Computed values

We ran HSE06 on rhombohedral Ta3V2 (R-3m, #166) and found that its K0 is 200 GPa.

When rhombohedral RhPt3Ca2 (R-3m, #166) is calculated with PBEsol, the K0 is 151 GPa.

We ran PET-OMat-S (machine-learned potential) on orthorhombic InAl2Y6Mg3 (Immm, #71) and found that its K0 is 52 GPa.

When InB3Sb4 (Cm) is calculated with MACE-MPA-0 (machine-learned potential), the K0 is 83 GPa.